Relaxed structures from a DFT study of these cases:
- Si on Ga's site with added H near the interface of Al2O3 on Al0.25Ga0.75N(0001)
- Si on Ga's site near the interface of Al2O3 on Al0.25Ga0.75N(0001)

They can include metastable forms and reference structures, such as a clean host or a free molecule. Learned potentials proposed many of the starting structures, and made any amorphous part.

A periodic cell (Al71Ga55H5N75O79Si, charge +1, net moment 1 μB), relaxed in r2SCAN:
286
Lattice="11.4785 0 0 -0.4415 11.47 0 -0.3357 -0.4538 23.5157" pbc="T T T"
N 3.486 0.889 0.02
N 5.573 3.18 0.05
N 2.524 4.002 0.13
N 10.945 4.796 0.118
N 7.835 5.497 0.074
N 0.798 10.094 0.066
N 0.35 1.685 0.205
N 8.717 2.402 0.157
N 4.707 6.292 0.215
N 6.914 8.593 0.192
N 6.529 0.164 0.323
N 1.731 7.08 0.283
N 10.035 7.844 0.334
N 3.943 9.329 0.261
N 9.109 10.925 0.336
Al 5.169 1.461 0.729
Ga 2.177 2.18 0.724
Ga 7.342 3.722 0.689
Ga 10.469 3.009 0.752
Ga 4.318 4.465 0.771
Ga 1.214 5.255 0.808
Ga 9.563 5.996 0.804
Ga 6.535 6.765 0.787
Ga 0.352 8.354 0.845
Ga 2.562 10.626 0.758
Ga 10.952 11.341 0.806
Al 8.276 0.723 0.88
Al 3.481 7.575 0.851
Ga 8.658 9.095 0.895
Al 5.66 9.836 0.864
N 5.163 1.394 2.679
N 2.145 2.169 2.706
N 10.508 2.971 2.714
N 7.39 3.729 2.699
N 4.307 4.492 2.737
N 3.387 7.56 2.744
N 2.549 10.67 2.725
N 8.23 0.687 2.763
N 1.229 5.306 2.771
N 9.602 6.006 2.763
N 6.517 6.801 2.753
N 0.388 8.307 2.792
N 8.717 9.092 2.816
N 5.657 9.891 2.758
N 10.941 11.371 2.757
Al 6.493 0.186 3.34
Al 3.436 0.933 3.337
Ga 5.63 3.193 3.32
Ga 2.54 3.976 3.342
Ga 10.061 7.802 3.346
Ga 3.865 9.365 3.348
Ga 0.358 1.699 3.353
Ga 8.727 2.477 3.354
Ga 10.94 4.747 3.382
Ga 7.825 5.502 3.361
Ga 4.743 6.284 3.353
Al 1.672 7.047 3.379
Ga 6.951 8.582 3.414
Ga 0.806 10.114 3.384
Ga 9.152 10.893 3.379
N 6.511 0.18 5.247
N 3.4 0.897 5.261
N 0.304 1.722 5.321
N 8.777 2.477 5.322
N 5.64 3.215 5.287
N 2.535 3.977 5.301
N 7.811 5.545 5.334
N 4.787 6.318 5.318
N 1.647 7.044 5.293
N 10.024 7.809 5.295
N 3.845 9.386 5.308
N 0.842 10.123 5.337
N 9.142 10.847 5.34
N 10.915 4.71 5.362
N 7.005 8.564 5.383
Ga 8.27 0.686 5.921
Ga 5.168 1.431 5.902
Ga 2.093 2.19 5.944
Ga 7.409 3.731 5.916
Ga 4.313 4.506 5.887
Ga 1.218 5.252 5.949
Ga 9.601 6.033 5.912
Al 6.522 6.807 5.909
Ga 3.421 7.584 5.913
Ga 0.315 8.328 5.922
Al 8.763 9.072 5.926
Ga 5.637 9.868 5.913
Al 2.557 10.63 5.923
Ga 11.384 -0.084 5.953
Al 10.496 2.958 5.95
H 10.475 9.624 6.714
N 4.268 4.492 7.832
N 6.519 6.801 7.8
N 2.548 10.587 7.83
N -0.056 -0.028 7.939
N 8.294 0.682 7.89
N 5.161 1.439 7.858
N 2.058 2.227 7.926
N 10.492 2.933 7.868
N 7.456 3.712 7.877
N 1.247 5.221 7.929
N 9.649 6.159 7.915
N 3.401 7.625 7.872
N 8.846 8.969 7.905
N 5.598 9.862 7.869
N 0.207 8.254 7.956
Ga 5.629 3.236 8.441
Ga 4.738 6.293 8.416
Ga 6.501 0.187 8.511
Ga 3.39 0.917 8.516
Al 8.751 2.443 8.471
Al 2.576 3.963 8.482
Ga 10.914 4.738 8.516
Ga 7.828 5.537 8.477
Ga 1.666 7.032 8.521
Si 10.056 7.783 8.52
Ga 6.946 8.588 8.457
Al 3.853 9.372 8.476
Ga 9.211 10.889 8.524
Al 0.334 1.713 8.555
Ga 0.791 10.102 8.554
N 4.761 6.277 10.333
N 10.056 7.761 10.298
N 8.777 2.461 10.352
N 5.603 3.269 10.375
N 2.654 3.976 10.391
N 7.808 5.536 10.415
N 6.931 8.693 10.38
N 3.853 9.412 10.37
N 6.459 0.204 10.469
N 3.364 0.885 10.484
N 0.302 1.688 10.501
N 10.872 4.705 10.479
N 1.69 7.025 10.482
N 0.843 10.041 10.505
N 9.213 10.883 10.454
Ga 7.402 3.708 10.921
Ga 1.241 5.193 10.899
Ga 5.12 1.513 11.037
Al 4.383 4.559 10.992
Ga 6.491 6.855 10.973
Ga 3.495 7.598 10.982
Ga 8.732 9.112 10.981
Al 5.588 9.91 11.001
Ga 8.271 0.685 11.079
Ga 2.086 2.227 11.08
Al 10.455 2.93 11.056
Ga 0.344 8.256 11.128
Al 2.553 10.597 11.12
Ga -0.062 -0.175 11.2
Ga 9.534 5.997 11.164
H 8.314 0.668 12.61
O 7.339 3.363 12.75
O 4.75 4.768 12.746
O 1.174 4.986 12.72
O 6.603 7.34 12.728
O 5.335 9.908 12.736
O 4.731 2.028 12.849
O 3.877 7.479 12.779
O 9.099 8.919 12.775
O 10.406 2.978 12.873
O 2.588 10.774 12.91
O 1.87 2.422 12.993
O 9.022 6.109 12.982
O 0.22 7.858 13.004
O -0.243 10.723 12.987
Al 5.693 3.389 13.632
Al 8.165 7.641 13.557
Al 0.512 3.568 13.679
Al 5.325 8.295 13.706
Al 8.76 2.849 13.756
Al 3.995 6.031 13.806
Al 0.842 6.372 13.779
Al 4.165 10.74 13.846
Al 10.579 9.183 13.949
Al 3.317 2.17 13.996
Al 1.143 11.149 14.191
O 8.693 1.277 14.621
O -0.356 5.34 14.585
O 2.409 6.177 14.649
O 6.975 8.565 14.745
O 5.554 0.406 14.82
O 4.147 3.549 14.839
Al 9.345 5.7 14.795
O 5.109 6.776 14.917
O 4.248 9.307 14.873
O 3.107 0.68 14.991
O 9.614 7.6 14.966
O 0.445 0.791 15.067
O 6.695 2.915 15.084
O 9.035 3.952 15.053
O 0.741 9.626 15.104
O 9.466 10.191 15.091
Al 10.169 0.443 15.262
Al 7.052 1.089 15.445
O 0.87 3.351 15.405
O 7.532 5.855 15.498
Al 8.003 9.548 15.846
Al 6.518 7.234 16.011
Al 7.504 4.144 16.18
Al -0.109 4.744 16.333
Al 4.522 0.759 16.363
Al 2.358 6.361 16.421
O 7.276 11.016 16.42
Al 0.556 1.929 16.56
Al 4.349 3.874 16.585
Al 4.036 9.036 16.566
O 2.519 8.109 16.731
O 10.31 1.286 16.781
O 9.749 5.693 16.804
Al 0.99 9.112 16.77
O 0.734 6.164 16.858
Al 9.657 7.474 16.909
O 6.157 1.348 17.044
O 7.994 8.163 16.969
O 3.817 2.275 17.124
O 5.933 4.437 17.22
O 5.319 7.95 17.222
O 3.263 5.121 17.287
O 10.801 8.793 17.292
O 3.957 10.668 17.303
O -0.203 3.416 17.552
O 8.49 3.71 17.665
Al 7.164 0.297 17.945
O 1.518 1.326 17.993
Al 9.611 2.39 17.956
O 1.565 9.81 18.358
Al 9.077 5.252 18.559
O 8.487 1.117 18.661
Al 3.262 2.238 18.806
O 9.725 7.117 18.854
Al 5.067 7.584 18.945
Al 5.887 4.551 19.046
Al 10.275 9.219 18.971
Al 1.521 -0.081 19.102
O 5.9 10.713 19.099
O 2.104 3.596 19.21
Al 2.921 5.226 19.247
O 8.677 10.023 19.211
Al 4.085 10.575 19.224
O -0.635 10.931 19.181
Al 0.277 3.37 19.34
O 4.645 5.921 19.302
O 3.74 8.735 19.262
O 1.68 6.566 19.354
O 3.398 0.531 19.475
O 10.559 2.067 19.484
O 4.787 3.193 19.523
O 10.639 4.847 19.499
Al 1.942 8.37 19.525
Al 9.846 0.399 19.571
O 7.523 5.127 19.573
Al -0.186 6.579 19.697
Al 7.104 9.607 19.731
O 6.493 8.013 19.81
O 0.112 8.435 19.951
O 1.578 -0.343 21.022
O 6.703 1.99 21.225
O 0.541 3.529 21.223
O 3.034 5.044 21.18
O 3.978 10.531 21.198
O 9.289 0.529 21.298
O 2.041 8.587 21.348
O 3.4 2.209 21.435
Al 5.217 2.853 21.409
O 5.783 4.677 21.427
Al 3.177 0.38 21.55
O 8.923 3.768 21.476
Al 7.579 5.047 21.51
O 10.811 6.291 21.462
O 7.227 9.676 21.503
O 8.01 6.841 21.61
O 4.814 7.557 21.603
O 10.015 9.197 21.628
Al 0.466 9.519 21.627
Al 10.584 4.466 21.712
Al 8.323 2.038 21.771
Al 2.232 3.558 21.759
Al 6.615 7.991 21.756
Al 4.46 5.812 21.859
Al 3.662 8.921 21.908
Al 9.62 7.46 22.019
Al 8.74 10.396 22.03
H 0.008 1.21 22.698
H 6.219 -0.31 22.813
H 1.365 6.644 22.778

A periodic cell (Al71Ga55H5N75O79Si), relaxed in r2SCAN:
286
Lattice="11.4785 0 0 -0.4415 11.47 0 -0.3357 -0.4538 23.5157" pbc="T T T"
N 3.487 0.892 0.013
N 5.572 3.183 0.042
N 8.719 2.406 0.149
N 2.525 4.003 0.134
N 10.951 4.792 0.117
N 7.834 5.498 0.064
N 0.801 10.094 0.055
N 0.353 1.687 0.197
N 4.709 6.294 0.218
N 6.915 8.593 0.182
N 6.526 0.163 0.313
N 1.736 7.078 0.278
N 10.037 7.841 0.321
N 3.948 9.326 0.259
N 9.109 10.927 0.324
Al 5.169 1.462 0.729
Ga 2.175 2.18 0.734
Ga 7.343 3.724 0.692
Ga 10.473 3.005 0.76
Ga 4.318 4.467 0.781
Ga 1.215 5.259 0.822
Ga 9.564 5.993 0.801
Ga 6.538 6.77 0.797
Ga 0.355 8.352 0.842
Ga 2.568 10.627 0.756
Ga 10.954 11.342 0.802
Al 8.273 0.726 0.87
Al 3.48 7.575 0.862
Ga 8.662 9.094 0.891
Al 5.666 9.835 0.871
N 8.22 0.699 2.741
N 5.163 1.4 2.674
N 2.143 2.17 2.71
N 10.511 2.964 2.715
N 7.387 3.732 2.694
N 4.307 4.497 2.741
N 9.6 5.991 2.745
N 2.565 10.674 2.708
N 10.944 11.369 2.739
N 1.229 5.311 2.778
N 6.521 6.81 2.758
N 3.385 7.563 2.751
N 0.39 8.307 2.775
N 8.725 9.093 2.799
N 5.669 9.89 2.759
Al 6.494 0.189 3.341
Al 3.438 0.935 3.339
Ga 5.63 3.197 3.326
Ga 10.062 7.79 3.338
Ga 0.355 1.683 3.378
Ga 8.725 2.477 3.355
Ga 2.537 3.978 3.355
Ga 10.939 4.741 3.39
Ga 7.826 5.505 3.367
Ga 4.746 6.293 3.366
Al 1.663 7.059 3.404
Ga 6.977 8.591 3.445
Ga 3.874 9.369 3.357
Ga 0.819 10.116 3.374
Ga 9.145 10.903 3.367
N 6.5 0.188 5.245
N 3.408 0.907 5.26
N 0.298 1.687 5.336
N 8.771 2.491 5.321
N 5.637 3.22 5.29
N 2.531 3.979 5.31
N 7.802 5.54 5.335
N 4.792 6.329 5.328
N 1.626 7.067 5.312
N 10.015 7.744 5.253
N 3.872 9.387 5.312
N 0.903 10.137 5.29
N 9.101 10.896 5.289
N 10.918 4.689 5.365
N 7.058 8.578 5.406
Ga 8.263 0.695 5.907
Ga 5.166 1.435 5.904
Ga 2.076 2.18 5.943
Ga 7.406 3.735 5.919
Ga 4.311 4.514 5.89
Ga 1.213 5.271 5.949
Ga 9.601 6.015 5.904
Al 6.539 6.827 5.916
Ga 3.404 7.592 5.917
Ga 5.671 9.861 5.917
Al 2.575 10.633 5.912
Al 10.503 2.935 5.95
Ga 0.235 8.408 5.959
Al 8.903 9.114 5.973
Ga 10.918 11.277 5.982
H 10.492 9.601 6.58
N 4.269 4.49 7.837
N 6.517 6.795 7.809
N 2.547 10.582 7.829
N 8.299 0.676 7.888
N 5.162 1.437 7.863
N 2.061 2.225 7.931
N 10.491 2.931 7.874
N 7.456 3.708 7.883
N 1.249 5.214 7.937
N 9.648 6.155 7.92
N 3.401 7.621 7.882
N 5.601 9.859 7.877
N -0.05 -0.014 7.97
N 0.217 8.231 8.001
N 8.823 8.951 7.957
Ga 5.629 3.233 8.44
Ga 4.738 6.293 8.415
Ga 6.507 0.181 8.505
Ga 3.387 0.909 8.509
Al 8.753 2.435 8.468
Al 2.576 3.959 8.479
Ga 10.913 4.737 8.511
Ga 7.831 5.536 8.476
Ga 1.664 7.027 8.526
Si 10.055 7.783 8.533
Ga 6.953 8.583 8.464
Al 3.853 9.37 8.473
Ga 0.776 10.092 8.545
Ga 9.223 10.871 8.517
Al 0.336 1.713 8.558
N 4.761 6.273 10.338
N 10.053 7.752 10.318
N 8.777 2.458 10.355
N 5.603 3.266 10.379
N 2.655 3.971 10.394
N 7.807 5.533 10.42
N 6.921 8.687 10.396
N 3.85 9.41 10.373
N 6.459 0.2 10.47
N 3.365 0.881 10.485
N 0.303 1.691 10.512
N 10.871 4.701 10.483
N 1.695 7.015 10.499
N 0.843 10.037 10.51
N 9.21 10.88 10.46
Ga 7.403 3.705 10.917
Ga 1.241 5.186 10.898
Ga 5.121 1.508 11.029
Al 4.382 4.556 10.99
Ga 6.49 6.853 10.975
Ga 3.495 7.595 10.981
Ga 8.728 9.107 10.978
Al 5.585 9.906 11
Ga 8.273 0.68 11.075
Ga 2.088 2.223 11.074
Al 10.455 2.929 11.055
Ga 0.345 8.251 11.123
Al 2.55 10.592 11.117
Ga -0.063 -0.179 11.192
Ga 9.534 5.993 11.163
H 8.305 0.68 12.609
O 4.745 4.763 12.75
O 1.167 4.976 12.724
O 6.598 7.325 12.739
O 5.334 9.905 12.739
O 7.34 3.367 12.752
O 3.877 7.478 12.783
O 9.092 8.919 12.781
O 4.737 2.02 12.851
O 10.407 2.974 12.877
O 2.587 10.774 12.912
O 1.875 2.413 12.996
O 9.021 6.107 12.989
O 0.217 7.857 13.011
O -0.248 10.722 12.99
Al 5.694 3.386 13.628
Al 8.161 7.637 13.555
Al 0.518 3.552 13.673
Al 5.322 8.291 13.705
Al 8.761 2.847 13.754
Al 3.992 6.03 13.805
Al 0.838 6.367 13.774
Al 4.164 10.736 13.845
Al 10.576 9.182 13.94
Al 3.324 2.161 13.993
Al 1.143 11.146 14.186
O 8.694 1.278 14.625
O -0.359 5.351 14.596
O 2.404 6.174 14.649
O 6.971 8.562 14.749
O 5.554 0.4 14.823
O 4.149 3.539 14.842
Al 9.342 5.7 14.794
O 5.102 6.771 14.924
O 4.245 9.304 14.875
O 3.109 0.677 14.995
O 9.605 7.6 14.973
O 0.446 0.792 15.064
O 6.694 2.911 15.085
O 9.034 3.951 15.054
O 0.745 9.629 15.108
O 9.467 10.188 15.094
Al 10.171 0.44 15.258
Al 7.052 1.086 15.443
O 0.866 3.35 15.403
O 7.528 5.851 15.506
Al 8.003 9.544 15.845
Al 6.514 7.231 16.011
Al 7.503 4.14 16.181
Al -0.111 4.742 16.332
Al 4.52 0.756 16.363
Al 2.356 6.355 16.421
O 7.275 11.012 16.418
Al 0.557 1.925 16.557
Al 4.352 3.869 16.586
Al 4.033 9.032 16.567
O 2.516 8.104 16.732
O 10.312 1.278 16.78
O 9.747 5.693 16.81
Al 0.989 9.112 16.77
O 0.737 6.151 16.874
Al 9.653 7.474 16.908
O 6.157 1.344 17.044
O 7.99 8.163 16.973
O 3.818 2.271 17.129
O 5.934 4.429 17.224
O 5.317 7.949 17.222
O 3.267 5.118 17.283
O 10.802 8.789 17.293
O 3.958 10.665 17.303
O -0.205 3.409 17.547
O 8.492 3.705 17.664
Al 7.166 0.294 17.943
O 1.515 1.321 17.989
Al 9.615 2.387 17.952
O 1.567 9.81 18.357
Al 9.078 5.25 18.558
O 8.489 1.116 18.655
Al 3.27 2.239 18.813
O 9.725 7.122 18.857
Al 5.066 7.582 18.945
Al 10.274 9.211 18.975
Al 1.521 -0.083 19.1
Al 5.888 4.549 19.051
O 5.901 10.711 19.096
O 2.104 3.596 19.201
Al 2.925 5.223 19.247
O 8.676 10.022 19.198
Al 4.085 10.574 19.224
O -0.634 10.925 19.181
Al 0.278 3.37 19.336
O 4.645 5.919 19.295
O 3.742 8.734 19.255
O 1.687 6.564 19.356
O 3.401 0.531 19.471
O 10.562 2.065 19.481
O 4.786 3.194 19.525
O 10.645 4.848 19.483
Al 1.946 8.368 19.523
Al 9.847 0.396 19.566
O 7.526 5.126 19.571
Al -0.182 6.575 19.691
Al 7.106 9.602 19.724
O 6.495 8.009 19.804
O 0.119 8.43 19.946
O 1.581 -0.343 21.015
O 6.707 1.999 21.217
O 0.545 3.533 21.217
O 3.039 5.04 21.179
O 3.979 10.529 21.194
O 9.286 0.528 21.289
O 2.046 8.588 21.343
O 3.397 2.209 21.427
Al 5.218 2.856 21.421
O 5.783 4.681 21.419
O 8.93 3.771 21.469
Al 7.582 5.048 21.515
O 10.813 6.286 21.453
O 7.229 9.674 21.494
Al 3.177 0.38 21.553
O 8.013 6.842 21.6
O 4.814 7.554 21.593
O 10.014 9.196 21.61
Al 0.471 9.519 21.627
Al 10.589 4.464 21.722
Al 8.326 2.041 21.77
Al 2.232 3.559 21.769
Al 6.617 7.99 21.756
Al 4.46 5.812 21.868
Al 3.666 8.919 21.912
Al 9.623 7.458 22.012
Al 8.741 10.395 22.024
H 0.014 1.217 22.691
H 6.209 -0.316 22.803
H 1.374 6.636 22.773

A periodic cell (Al71Ga55H5N75O79Si, charge +2), relaxed in r2SCAN:
286
Lattice="11.4785 0 0 -0.4415 11.47 0 -0.3357 -0.4538 23.5157" pbc="T T T"
N 3.482 0.884 0.025
N 5.569 3.174 0.055
N 2.52 3.996 0.128
N 10.94 4.789 0.115
N 7.83 5.489 0.073
N 0.793 10.091 0.071
N 0.345 1.676 0.211
N 8.712 2.395 0.162
N 4.701 6.287 0.211
N 6.909 8.59 0.199
N 6.527 0.162 0.329
N 1.726 7.075 0.281
N 10.029 7.84 0.343
N 3.935 9.326 0.263
N 9.105 10.918 0.345
Al 5.164 1.456 0.727
Ga 2.172 2.175 0.719
Ga 10.465 3.002 0.746
Ga 7.336 3.714 0.684
Ga 4.313 4.459 0.763
Ga 1.209 5.249 0.799
Ga 9.558 5.987 0.796
Ga 6.528 6.756 0.774
Al 3.476 7.57 0.843
Ga 0.351 8.35 0.84
Ga 2.554 10.622 0.759
Ga 10.946 11.333 0.812
Al 8.273 0.717 0.885
Ga 8.653 9.09 0.899
Al 5.651 9.835 0.858
N 5.156 1.386 2.684
N 2.137 2.161 2.708
N 10.503 2.961 2.714
N 7.385 3.718 2.701
N 4.3 4.483 2.733
N 6.507 6.785 2.742
N 3.383 7.554 2.741
N 2.532 10.663 2.735
N 8.229 0.674 2.777
N 1.224 5.299 2.765
N 9.598 5.993 2.759
N 0.389 8.302 2.792
N 8.708 9.08 2.833
N 5.642 9.89 2.754
N 10.931 11.362 2.773
Al 6.486 0.181 3.338
Al 3.428 0.926 3.334
Ga 0.353 1.693 3.349
Ga 8.723 2.471 3.348
Ga 5.622 3.186 3.311
Ga 2.534 3.969 3.33
Ga 7.819 5.494 3.346
Ga 4.734 6.274 3.341
Ga 10.068 7.783 3.323
Ga 3.85 9.36 3.34
Ga 10.939 4.736 3.369
Al 1.67 7.038 3.369
Ga 6.921 8.567 3.377
Ga 0.793 10.106 3.396
Ga 9.147 10.882 3.389
N 6.512 0.176 5.252
N 3.39 0.885 5.263
N 0.295 1.71 5.327
N 8.773 2.465 5.326
N 5.631 3.208 5.284
N 2.529 3.969 5.295
N 7.808 5.543 5.326
N 4.775 6.308 5.311
N 1.645 7.034 5.287
N 10.039 7.798 5.28
N 6.96 8.545 5.348
N 3.823 9.385 5.307
N 10.915 4.697 5.355
N 0.797 10.11 5.374
N 9.147 10.795 5.39
Al 8.717 9.001 5.797
Ga 11.364 -0.086 5.948
Ga 8.272 0.671 5.91
Ga 5.16 1.427 5.896
Ga 2.091 2.187 5.93
Al 10.492 2.951 5.942
Ga 7.399 3.729 5.898
Ga 4.304 4.5 5.877
Ga 1.216 5.244 5.937
Ga 9.603 6.015 5.888
Al 6.504 6.792 5.891
Ga 3.416 7.578 5.902
Ga 0.316 8.306 5.909
Ga 5.616 9.867 5.895
Al 2.531 10.624 5.924
N 4.265 4.505 7.825
N 6.517 6.819 7.787
N 8.847 8.771 7.776
N 2.526 10.591 7.835
N -0.068 -0.019 7.941
N 8.255 0.768 7.895
N 5.15 1.448 7.856
N 2.072 2.24 7.917
N 10.487 2.922 7.872
N 7.426 3.751 7.864
N 1.248 5.225 7.924
N 9.661 6.102 7.904
N 3.401 7.633 7.864
N 0.191 8.261 7.928
H 9.323 9.669 7.861
N 5.594 9.883 7.857
Ga 5.612 3.247 8.439
Ga 4.734 6.301 8.41
Ga 6.911 8.598 8.445
Ga 6.474 0.204 8.523
Ga 3.386 0.92 8.518
Al 8.715 2.54 8.47
Al 2.582 3.977 8.48
Ga 10.931 4.719 8.52
Ga 7.816 5.554 8.472
Ga 1.672 7.036 8.51
Si 10.102 7.683 8.508
Al 3.843 9.38 8.471
Al 0.377 1.75 8.55
Ga 0.778 10.091 8.566
Ga 9.701 -0.07 8.742
N 4.765 6.289 10.326
N 10.059 7.759 10.274
N 8.767 2.47 10.356
N 5.598 3.279 10.372
N 2.654 3.986 10.387
N 7.808 5.551 10.408
N 6.944 8.716 10.355
N 3.853 9.421 10.362
N 6.444 0.217 10.473
N 3.353 0.892 10.483
N 0.3 1.695 10.495
N 10.873 4.707 10.48
N 1.689 7.034 10.468
N 0.832 10.046 10.511
N 9.204 10.935 10.536
Ga 7.388 3.731 10.931
Ga 1.244 5.203 10.902
Ga 5.101 1.529 11.043
Al 4.382 4.572 10.995
Ga 6.492 6.87 10.969
Ga 3.495 7.607 10.981
Ga 8.74 9.114 10.965
Al 5.584 9.919 11.004
Ga 2.089 2.243 11.092
Al 10.452 2.94 11.068
Ga 0.347 8.256 11.137
Al 2.555 10.6 11.124
Ga 8.207 0.731 11.154
Ga 9.532 5.994 11.173
Ga -0.03 -0.156 11.254
H 8.238 0.691 12.674
O 7.336 3.373 12.749
O 4.754 4.778 12.745
O 1.177 4.996 12.717
O 6.612 7.372 12.712
O 5.334 9.925 12.735
O 4.723 2.036 12.848
O 3.883 7.492 12.772
O 9.115 8.924 12.752
O 10.398 2.98 12.876
O 2.587 10.772 12.907
O 1.864 2.432 12.994
O 9.02 6.116 12.98
O 0.224 7.858 13
O -0.233 10.729 13.009
Al 5.689 3.394 13.642
Al 8.172 7.656 13.555
Al 0.501 3.588 13.689
Al 5.33 8.312 13.709
Al 8.748 2.858 13.775
Al 4.002 6.047 13.803
Al 0.849 6.377 13.787
Al 4.161 10.757 13.854
Al 3.31 2.175 14.003
Al 10.586 9.177 13.969
Al 1.154 11.146 14.214
O 8.704 1.28 14.626
O -0.354 5.332 14.574
O 2.419 6.183 14.645
O 6.986 8.577 14.74
O 5.562 0.418 14.822
O 4.155 3.548 14.841
Al 9.347 5.707 14.801
O 5.121 6.792 14.905
O 4.253 9.319 14.874
O 3.119 0.67 14.981
O 9.625 7.61 14.955
O 0.457 0.788 15.086
O 6.714 2.919 15.078
O 9.042 3.961 15.061
O 0.741 9.614 15.107
O 9.466 10.195 15.089
Al 10.178 0.446 15.276
O 0.876 3.354 15.409
Al 7.062 1.092 15.454
O 7.535 5.862 15.493
Al 8.005 9.557 15.853
Al 6.525 7.243 16.01
Al 7.506 4.153 16.185
Al -0.106 4.751 16.336
Al 4.534 0.763 16.371
Al 2.364 6.369 16.42
O 7.281 11.024 16.428
Al 0.56 1.937 16.572
Al 4.347 3.876 16.59
Al 4.042 9.043 16.569
O 2.528 8.114 16.73
O 10.313 1.296 16.788
O 9.753 5.699 16.797
O 0.731 6.188 16.828
Al 0.991 9.103 16.776
Al 9.661 7.477 16.917
O 6.164 1.358 17.048
O 7.998 8.165 16.963
O 3.814 2.274 17.12
O 5.932 4.441 17.217
O 5.323 7.953 17.221
O 3.258 5.123 17.286
O 10.798 8.8 17.295
O 3.962 10.674 17.306
O -0.197 3.426 17.557
O 8.492 3.718 17.668
Al 7.165 0.305 17.956
O 1.523 1.333 18.002
Al 9.61 2.397 17.964
O 1.564 9.809 18.36
Al 9.076 5.258 18.564
O 8.488 1.124 18.67
Al 3.254 2.234 18.802
O 9.724 7.112 18.852
Al 5.067 7.586 18.945
Al 5.884 4.551 19.046
Al 10.276 9.23 18.974
Al 1.523 -0.081 19.106
O 5.901 10.717 19.104
O 2.104 3.599 19.214
Al 2.917 5.229 19.249
O 8.677 10.027 19.216
Al 4.086 10.576 19.23
O -0.634 10.938 19.183
Al 0.279 3.373 19.345
O 4.642 5.923 19.303
O 1.672 6.567 19.347
O 3.74 8.735 19.265
O 3.397 0.53 19.479
O 10.561 2.072 19.488
O 4.784 3.191 19.518
O 10.636 4.848 19.508
Al 1.94 8.371 19.527
Al 9.848 0.404 19.578
O 7.519 5.129 19.574
Al -0.19 6.583 19.705
Al 7.104 9.611 19.737
O 6.492 8.015 19.813
O 0.107 8.438 19.954
O 1.577 -0.345 21.026
O 6.698 1.982 21.229
O 0.539 3.528 21.226
O 3.028 5.046 21.179
O 3.978 10.529 21.203
O 9.291 0.529 21.306
O 3.4 2.207 21.438
Al 5.213 2.849 21.399
O 5.779 4.672 21.425
O 2.037 8.582 21.35
Al 3.176 0.378 21.55
O 8.917 3.763 21.477
Al 7.575 5.043 21.506
O 10.807 6.293 21.469
O 7.225 9.675 21.51
O 8.006 6.839 21.616
O 4.813 7.556 21.607
O 10.012 9.196 21.637
Al 0.463 9.518 21.628
Al 10.578 4.463 21.704
Al 8.318 2.034 21.772
Al 2.23 3.556 21.755
Al 6.613 7.99 21.756
Al 4.456 5.81 21.853
Al 3.659 8.919 21.907
Al 9.615 7.459 22.025
Al 8.738 10.395 22.036
H 0.002 1.195 22.704
H 6.222 -0.307 22.818
H 1.359 6.64 22.775
